the aqueous conversion of [RuO2(C4H4O6)(H2O)] (trigonal bipyramidal, triplet, ligand bound by 1 alcohol O and 1 carboxyl O, protonated at alcohol O and carboxyl O) to [RuO(C4H4O6)(OH)2] (square pyramidal, singlet, ligand bound by 2 alcohol O, protonated at carboxyl O ×2), balanced by liquid water; ligand, in any protonation state: L-tartrate by ωB97M-V/SMD//B3LYP-D4 with 12 explicit outer waters and a learned potential's vibrations (remark: not checked against measurements; unsure by about 10 kJ/mol) → ΔG⦵ at 25 °C 0.0 kJ mol⁻¹
aqueous conversion of [Cu(H3SiO4)2]⁻ (linear, singlet, ligand bound by 2 O, protonated at O ×6) to [Cu(H3SiO4)2(H2O)]⁻ (trigonal planar, singlet, ligand bound by 2 O, protonated at O ×6), balanced by liquid water; ligand, in any protonation state: silicate by ωB97M-V/SMD//B3LYP-D4 with 12 explicit outer waters and a learned potential's vibrations (remark: not checked against measurements; unsure by about 10 kJ/mol) → ΔG⦵ at 25 °C 13.0 kJ mol⁻¹
aqueous conversion of [VF3(OH)(H2O)2]⁻ (distorted octahedral, triplet) to [VF3(OH)]⁻ (tetrahedral, triplet), balanced by liquid water by r2SCAN-D4/SMD//B3LYP-D4 with no outer waters (remark: not checked against measurements) → ΔG⦵ at 25 °C 14.6 kJ mol⁻¹
the aqueous conversion of [Fe(C2H3O2)2(H2O)4] (octahedral, quintet, ligand bound by 2 carboxyl O) to [Fe(C2H3O2)2(H2O)2] (octahedral, quintet, ligand bound by 4 carboxyl O), balanced by liquid water; ligand, in any protonation state: acetate by r2SCAN-D4/SMD//B3LYP-D4 with no outer waters (remark: not checked against measurements) → ΔG⦵ at 25 °C 2.7 kJ mol⁻¹
the aqueous conversion of [TiO(H3SiO4)2(OH)2]²⁻ (square pyramidal, singlet, ligand bound by 2 O, protonated at O ×6) to [Ti(H3SiO4)2(OH)4]²⁻ (octahedral, singlet, ligand bound by 2 O, protonated at O ×6), balanced by liquid water; ligand, in any protonation state: silicate by ωB97M-V/SMD//B3LYP-D4 with 12 explicit outer waters and a learned potential's vibrations (remark: not checked against measurements; unsure by about 10 kJ/mol) → ΔG⦵ at 25 °C 9.0 kJ mol⁻¹
the aqueous conversion of [Bi(SO4)2(H2O)6]⁻ (distorted dodecahedral, singlet, ligand bound by 2 sulfuryl O) to [Bi(SO4)2(H2O)4]⁻ (pentagonal bipyramidal, singlet, ligand bound by 3 sulfuryl O), balanced by liquid water; ligand, in any protonation state: sulfate by LC-ωPBE-D3(BJ)/SMD//B3LYP-D4 with no outer waters (remark: not checked against measurements) → ΔG⦵ at 25 °C -2.3 kJ mol⁻¹
aqueous conversion of [Bi(SO4)(OH)(H2O)5] (distorted pentagonal bipyramidal, singlet, ligand bound by 1 sulfuryl O) to [Bi(SO4)(OH)(H2O)4] (pentagonal bipyramidal, singlet, ligand bound by 2 sulfuryl O), balanced by liquid water; ligand, in any protonation state: sulfate by LC-ωPBE-D3(BJ)/SMD//B3LYP-D4 with no outer waters (remark: not checked against measurements) → ΔG⦵ at 25 °C -10.4 kJ mol⁻¹
aqueous conversion of [TiO(C5H7O2)2(H2O)] (distorted octahedral, singlet, ligand bound by 4 carbonyl O) to [TiO(C5H7O2)2] (square pyramidal, singlet, ligand bound by 4 carbonyl O), balanced by liquid water; ligand, in any protonation state: acetylacetonate by LC-ωPBE-D3(BJ)/SMD//B3LYP-D4 with no outer waters (remark: not checked against measurements) → ΔG⦵ at 25 °C -6.4 kJ mol⁻¹
aqueous conversion of [In(CN)(H2O)5]²⁺ (octahedral, singlet, ligand bound by 1 C) to [In(CN)(H2O)6]²⁺ (pentagonal bipyramidal, singlet, ligand bound by 1 C), balanced by liquid water; ligand, in any protonation state: cyanide by ωB97M-V/SMD//B3LYP-D4 with 12 explicit outer waters and a learned potential's vibrations (remark: not checked against measurements; unsure by about 10 kJ/mol) → ΔG⦵ at 25 °C 18.0 kJ mol⁻¹
aqueous conversion of [Zr(C6H5O3)(OH)3(H2O)] (distorted octahedral, singlet, ligand bound by 1 carbonyl O and 1 phenolic O) to [Zr(C6H5O3)(OH)3] (trigonal bipyramidal, singlet, ligand bound by 1 carbonyl O and 1 phenolic O), balanced by liquid water; ligand, in any protonation state: maltolate by r2SCAN-D4/SMD//B3LYP-D4 with no outer waters (remark: not checked against measurements) → ΔG⦵ at 25 °C 14.2 kJ mol⁻¹
aqueous conversion of [Bi(NH2OH)2(H2O)6]³⁺ (distorted dodecahedral, singlet, ligand bound by 2 O on N, protonated at amine N ×2) to [Bi(NH2OH)2(H2O)4]³⁺ (octahedral, singlet, ligand bound by 2 O on N, protonated at amine N ×2), balanced by liquid water; ligand, in any protonation state: hydroxylamine by LC-ωPBE-D3(BJ)/SMD//B3LYP-D4 with no outer waters (remark: not checked against measurements) → ΔG⦵ at 25 °C -10.7 kJ mol⁻¹
aqueous conversion of [Hg(C2H4NO2)2(H2O)2] (distorted octahedral, singlet, ligand bound by 2 amine N and 2 carboxyl O) to [Hg(C2H4NO2)2(H2O)] (seesaw, singlet, ligand bound by 2 amine N and 1 carboxyl O), balanced by liquid water; ligand, in any protonation state: glycinate by ωB97M-V/SMD//B3LYP-D4 with no outer waters (remark: not checked against measurements) → ΔG⦵ at 25 °C 0.2 kJ mol⁻¹